Simulation summary

compound, space group, case, method, strain-induced change in total energy [meV atom⁻¹], "σ (uniaxial, tension positive) [GPa]"
CdZnW₂O₈, "P2, monoclinic", "+3% strain along the [010] axis, no transverse cell relaxation", CHGNet 0.3.0 (machine-learned potential), 3.632, 2.841